DFT results

We ran r²SCAN+rVV10 on Br_Sb in InSb and found that its Q_Bader(Br), q = +2 is -0.63 e.
When Br_Te in ZnTe is calculated with r²SCAN+rVV10, the Q_Bader(Br), q = +1 is -0.60 e and the Q_Bader(Br), q = -1 is -0.61 e.
We ran r²SCAN on Br_N in monoclinic YAl3N4 [Cm, no. 8] (ordered compound, not a random alloy, Wyckoff site 2a, 4 × Al at d_avg = 2.02 Å) and found that its Q_Bader(Br), q = +2 is -0.93 e.